When MgZnIn [C2/m] is calculated with SOGGA, the D(E) averaged from about 0.2 eV below to about 0.2 eV above EF is 0.353 states/eV per atom.
We ran MS1 on VRuFe2 [P4/mmm] (remark: doubtful) and found that its D(E) averaged from about 0.2 eV below to about 0.2 eV above EF is 0.666 states/eV per atom, its mean magnitude of the group velocity on the Fermi surface is 3.857 10⁵ m/s, its spin polarization near EF is -37.31 % and its maximum atom-resolved spin moment is 1.535 μB.
When LiPt3 [Pm-3m] is calculated with r²SCAN, the D(E) averaged from about 0.2 eV below to about 0.2 eV above EF is 0.545 states/eV per atom.
We ran optB88-vdW on Pd4NiCuSn2 [Pmmm] (+4.5% shear deformation between [010] and [001]) and found that its D(E) averaged from about 0.2 eV below to about 0.2 eV above EF is 0.425 states/eV per atom.